Crystal & Space group & Case & Functional & Remark & Result \\
\hline
amorphous InGaZnO4 (cooled at 270 K/ps) & - & O atom (bonded to 1 Ga and 2 Zn; 2.58 Å from the defect) at interstitial H (charge -1; as H on metal; nearest metals Zn at 1.7 Å, In at 2.0 Å, Zn at 2.1 Å, Ga at 2.7 Å and Ga at 3.4 Å) & HSE06 on r2SCAN geometries & such values missed their lab check; a learned potential made the glass; usually not the lowest form at this charge & oxygen-17 quadrupolar coupling C_Q 4.92 MHz \\
an O vacancy with added N near the interface of amorphous SiO2 on amorphous InGaZnO4 & - & 1.3 Å into the amorphous InGaZnO4 from interface 1 & TASK & one site in one model; shallow levels aren't counted; the passivant doesn't stay bonded at the defect; includes a wider rearrangement of the stack & stable charge state at the VBM of amorphous InGaZnO$_{4}$ 4 e; stable charge q with the Fermi energy at the amorphous InGaZnO$_{4}$ conduction-band edge -1 e \\
gaseous NBr & - & - & PBE0-D3(BJ) & - & distance from the central N to the ligand Br atom 1.768 Å; IAO partial charge of the central N atom -0.30 e; QTAIM charge on the central N -0.28 e \\
rock salt AlN with Zn on 16.7% of the cation sites and Zr on 16.7% of the cation sites & - & stress-free, one quasi-random Al32Zn8Zr8N48 cell & r2SCAN+rVV10 & - & volume per cation site 18.67 Å³ \\
gaseous MoEtCl4 & - & name: tetrachloro(ethyl)molybdenum & ωB97X-D3(BJ) & - & max. bond angle Cl-Mo-Cl 163 ° \\
CuCl + Si$_{2}$H$_{6}$ → CuH + SiH$_{3}$SiH$_{2}$Cl (gas-phase ligand exchange) & - & - & PW6B95-D3(BJ)//ωB97X-D3(BJ) & not checked against measurements & heat of reaction ΔH at 298 K 33.9 kJ mol⁻¹ \\
CHCCH adsorbed on Mo(111) & - & - & rev-vdW-DF2 & - & smallest bond length between C of the adsorbate and Mo of the surface 2.18 Å; r(C–H) within the adsorbate 1.10 Å; length of the C–C bond in the adsorbed state 1.44 Å \\
beta-Si$_{3}$N$_{4}$ (0001) with 6.0 OH and 6.0 NH groups per nm² & - & tricarbonyl(trimethylenemethane)ruthenium adsorbed on a full inhibitor layer of (dimethylamino)trimethylsilane (bound by SiMe3(NMe2) + H* → SiC3H9* + C2H7N; 2.0 per nm²), surface cell area 1.50 nm², p = 10 Pa & transition-state theory on rev-vdW-DF2//r2SCAN+rVV10 & not checked against measurements; the slab has a lower form; with estimated vibrations & log10 of the equilibrium fractional coverage by the intact molecule at 250 °C, ignoring reactions -11.0 \\
ring-closed C(C(CH$_{2}$)(CH$_{3}$))CHCHC(CH$_{3}$)CHCH adsorbed on ruthenium (10$\bar{1}$1) & - & - & detailed balance with unit sticking on RPBE//rev-vdW-DF2 & the same calculation in rev-vdW-DF2 missed its lab check on binding energies & common logarithm of the desorption rate coefficient k$_{des}$ in s⁻¹ at 200 °C 3.8; common logarithm of the desorption rate coefficient k$_{des}$ in s⁻¹ at 300 °C 6.7; common logarithm of the desorption rate coefficient k$_{des}$ in s⁻¹ at 400 °C 8.7 \\
the reaction CH3Cl* → CH3* + Cl* on Al-terminated Al3Ta(110) & - & - & harmonic transition-state theory on r2SCAN+rVV10//rev-vdW-DF2 & the same calculation in rev-vdW-DF2 missed its lab check on barriers & log10 of the forward rate constant in s⁻¹ at 200 °C 6.3; log10 of the forward rate constant in s⁻¹ at 300 °C 7.4; log10 of the forward rate constant in s⁻¹ at 400 °C 8.2; log10(k$_{rev}$/s⁻¹) at 300 °C, per site at unit coverages -8.8; log10 γ at 300 °C, γ = reaction probability per gas-surface collision -4.3 \\
gaseous Cr(CO)4 & - & name: tetracarbonylchromium & r2SCAN-D4//ωB97X-D3(BJ) & a ground state's spin is unsure & adiabatic IP 7.69 eV \\
gaseous Fe(CO)3(OH2) & - & name: aquatricarbonyliron & B2GP-PLYP-D3(BJ)//ωB97X-D3(BJ) & not checked against measurements; spin-contaminated; a ground state's spin is unsure & adiabatic IP 6.27 eV \\
alpha-Al2O3 & R-3c & Ta on Al's site, in its lowest form at each charge & HSE06 & the supercell may bias an open shell's anisotropy; not checked against measurements & sensitivity of the defect formation energy to biaxial tensile strain in the (001) plane, charge state +1, electron chemical potential at the VBM -172 meV/%; rate of change of the formation energy with uniaxial-stress tensile strain along [100], q = +1, Fermi energy at the valence band edge, lowest value over orientations -75 meV/%; strain coefficient of the formation energy (tension positive) for uniaxial loading along [100] with free lateral relaxation, most positive over orientations, charge +1, Fermi level at E$_{V}$ -39 meV/% \\
S-substitutional Mo in freestanding ML 2H-MoS$_{2}$ & - & - & rev-vdW-DF2 & such values missed their lab check & (+1/0) thermodynamic transition level above the valence band edge 0.45 eV; (+1/0) thermodynamic transition level below the conduction band edge 1.28 eV; vacuum-aligned ε(+1/0) -5.71 eV; (0/−1) thermodynamic transition level above the valence band edge 1.52 eV; (0/−1) thermodynamic transition level below the conduction band edge 0.21 eV; vacuum-aligned ε(0/-1) -4.64 eV \\
I-covered Cu(110) at a coverage of 11.2 I atoms/nm², starting from the clean surface & - & reaction 1/2 I2(g) → I(surface), lateral cell area of 0.72 nm² & RPBE//r2SCAN+rVV10 & r2SCAN+rVV10 missed its lab check; a rebuilt layer, which a real surface needn't reach & average ΔE of reaction over the coverage range from zero to the present coverage -0.75 eV; interval-averaged reaction energy (coverage from 8.4/nm² to the current coverage) -0.48 eV \\
isolated slab with 7 metal-atom layers built from bulk P21/c ZrO$_{2}$ in the (011) orientation & - & bare surfaces & HSE06 on r2SCAN+rVV10 geometries & not checked against measurements; the k-mesh can miss a band edge & surface ionization potential on the side where the vacuum level lies higher 7.11 eV; ionisation energy I measured to the lower of the slab's two vacuum levels 6.70 eV; E$_{vac}$ − E$_{CBM}$ at the surface with the higher vacuum level 2.09 eV; EA (lower-vacuum-level face) 1.68 eV; calculated band gap (counting any surface states) 5.02 eV \\
gaseous Ta(O)H & - & name: hydridooxotantalum & ωB97X-D3(BJ) & a ground state's spin is unsure & E$_{ZPE}$ 0.212 eV \\
antipolar orthorhombic (Pbca) ZrO2 with Ga on 12.5% of the cation sites and Ta on 12.5% of the cation sites & - & stress-free, one quasi-random Zr24Ga4Ta4O64 cell & r2SCAN+rVV10 & not checked against measurements & shortest lattice parameter of the pseudocubic cell 4.978 Å; length of the middle pseudocubic axis 5.041 Å; largest of the three pseudocubic cell lengths 5.200 Å \\
fcc Cu(111) / D513 Cu2Al3(11-20) junction & - & bottom-to-top order, 20:3 surface-cell match, maximum strain 1.6%, 13° twist between close-packed rows of successive crystals & PBEsol & the same calculation in r2SCAN missed its lab check; an idealized interface & work of adhesion between the lower Cu and the upper Cu$_{2}$Al$_{3}$ 2.64 J/m² \\
In$_{2}$O$_{3}$ in the amorphous state & - & O atom (bonded to 4 In; 3.01 Å from the defect) at an O vacancy holding two H (charge +2; as one H on metal and a hydroxyl; the missing O was bonded to 4 In; nearest metals In at 2.1 Å, In at 2.5 Å, In at 2.8 Å, In at 2.9 Å and In at 3.5 Å) & r2SCAN & not checked against measurements; a learned potential made the glass; without the cell's charged background, about 0.2 eV higher per unit of positive charge; with the core hole its sign may differ & initial-state O 1s binding energy relative to the average for oxygen in the defect-free film 1.09 eV; O 1s BE shift (initial state only, same atom, defective minus pristine) -0.03 eV \\
one Zn atom on a free-standing trigonal-prismatic (1H) WS$_{2}$ monolayer missing one S atom from its upper face & - & - & r2SCAN+rVV10 & this method missed its lab check & E$_{sheet}$ + E$_{free}$ atom − E$_{sheet}$+atom at the most stable site 0.61 eV; ΔE$_{TS}$ for atom permeation, referenced to the gas-phase atom 4.99 eV; E$_{f}$ at the lowest-energy site (μ_Zn = bulk Zn) 1.08 eV; energy of the penetration transition state referenced to bulk Zn 6.68 eV; energy at the most stable site relative to an adatom on the pristine sheet -0.44 eV; energy of the penetration transition state referenced to the adatom on the pristine sheet 5.16 eV \\
reaction Mo(C$_{6}$H$_{6}$)$_{2}$(g) + e⁻ → Mo(C$_{6}$H$_{6}$)(g) + C$_{6}$H$_{6}$⁺(g) + 2e⁻ & - & - & B2GP-PLYP-D3(BJ)//ωB97X-D3(BJ) & not checked against measurements & thermodynamic energy threshold E$_{thr}$ at 0 K 12.93 eV \\
gaseous GeEt3 & - & name: triethylgermanium & B2GP-PLYP-D3(BJ)//ωB97X-D3(BJ) & not checked against measurements & vertical ionization energy 6.98 eV; adiabatic IP 6.03 eV; vertical electron affinity 0.55 eV; adiabatic electron affinity 1.25 eV; negative-ion vertical detachment energy 1.76 eV \\
AlSb & F-43m & Fe on Al's site & HSE06 & this method missed its lab check on levels & ZPL energy for electron capture by the 0 charge state 1.44 eV; reorganisation energy λ for electron capture by a centre of charge 0 0.09 eV; emission maximum assuming radiative electron capture by a center of charge 0 1.35 eV; PL FWHM (300 K, electron capture, initial charge 0) 0.16 eV \\
a 3-atom Pt cluster on 4H-SiC(0001), with one H on each top Si atom & - & lowest form found, including any reaction with the surface & r2SCAN+rVV10 & it reacts with the surface, and a lower structure may well be missing & shortest Pt-Pt bond length in the cluster 2.62 Å; shortest interatomic distance to H in the surface 1.56 Å; net Bader charge of the cluster -1.85 e; net spin magnetization of the cluster by Hirshfeld partitioning 0.0 μB; E$_{adh}$ (vs. isolated cluster at its as-adsorbed geometry, positive if bound) 8.40 eV \\
a-SiO$_{2}$ slab with 4.1 surface OH per nm² & - & reaction C4H11O2Si* + H* → C4H10 + H2O2Si* at a full inhibitor layer of butyltrihydroxysilane (bound by Si(nBu)(OH)3 + H* → SiC4H11O2* + H2O; 2.8 per nm²), lateral cell area: 1.45 nm² & transition-state theory on rev-vdW-DF2//r2SCAN+rVV10 & r2SCAN+rVV10 missed its lab check on layers' densities and losses; a higher saddle may lie on the way; one patch of a glass that a learned potential made; the slab has a lower form; with estimated vibrations & log10 of the net rate per site in s⁻¹ at 150 °C, ignoring competing reactions -16.4; log10 of the net rate per site in s⁻¹ at 250 °C, ignoring competing reactions -10.8; log10 of the net rate per site in s⁻¹ at 350 °C, ignoring competing reactions -7.0; log10 of the net rate per site in s⁻¹ at 450 °C, ignoring competing reactions -4.3 \\
AlN (aluminum nitride) & P6$_{3}$mc & cleavage along a (10$\bar{1}$0) plane doped with As at N sites, WZ structure, 1 As per 4 primitive 2D cells (1.62 per nm²), cell charge q = 0, cut where the layer spacing is 1.79 Å, Al and N outermost on each face, As on the cleaved face after relaxation & r2SCAN & may depend on the slab's thickness; on a k-mesh that may miss the band edges & calculated slab E$_{g}$ (incl. surface states) 2.13 eV \\
zincblende gallium antimonide & F$\bar{4}$3m & Si-for-Sb substitution, charge state -1 & PBEsol & the host's gap nearly or wholly closes in this functional & force constant k of the Si–Ga stretch (4 nearest Ga atoms) 6.2 eV/Å² \\
Rh$_{2}$Si & Pnma & r2SCAN-relaxed structure, b < a < c & r2SCAN + spin-orbit coupling + Boltzmann transport with a constant mean free path & the same calculation in r2SCAN missed its lab check & initial slope dρ_H/dB of the ordinary Hall resistivity for B ∥ a at 295 K (negative if electron-like) 0.057 ×10⁻¹⁰ m³/C; low-field ordinary Hall constant at 295 K for a field applied along the b direction (positive if hole-like) -2.22 ×10⁻¹⁰ m³/C; ordinary weak-field Hall coefficient at 295 K with the field along the c axis (negative for electron-like carriers) -2.77 ×10⁻¹⁰ m³/C; directionally averaged low-field Hall coefficient R$_{0}$ at T = 295 K -1.64 ×10⁻¹⁰ m³/C \\
gas-phase dissociative electron attachment e⁻ + FeCp(NH2) → Fe(NH2)⁻ + Cp & - & - & r2SCAN-D4//ωB97X-D3(BJ) & not checked against measurements & thermodynamic energy threshold E$_{thr}$ at 0 K 2.63 eV \\
clean (110) facet of W & - & reaction Hf(NO3)4 → HfN4O12* (with its ring open) at a full inhibitor layer of butanethiol (bound by BuSH → C4H9* + S* + ½ H2; 2.7 per nm²), surface cell area 1.48 nm², p = 10 Pa & transition-state theory on rev-vdW-DF2//r2SCAN+rVV10 & not checked against measurements; a product has no bond to the surface, and might desorb; an upper limit; its electronic state is in doubt; other bonds change too; the adsorbed precursor is ionized, so this holds only at about one per cell; with estimated vibrations & log10 of the net rate per site in s⁻¹ at 150 °C, ignoring competing reactions 4.1; log10 of the net rate per site in s⁻¹ at 250 °C, ignoring competing reactions 4.0; log10 of the net rate per site in s⁻¹ at 350 °C, ignoring competing reactions 4.0 \\
reaction Al(CH3)3* → Al(CH3)2* + CH3* on Al/Ni-terminated NiAl(110) precovered with 1.2 acac per nm² & - & 1.64 nm² cell, acac: acetylacetonate & rev-vdW-DF2 & this method missed its lab check on clean surfaces' barriers; the clean surface's cell may differ in width & transition-state energy relative to that on the clean surface, both referenced to the gas phase -0.08 eV \\